{"compound": "AgRh", "space_group": "P4/mmm", "method": "LDA", "remark": "doubtful: the cell and its end members may not have kept one structure", "energy of mixing from Rh and Ag in the Fm-3m structure [meV/atom]": 353.7}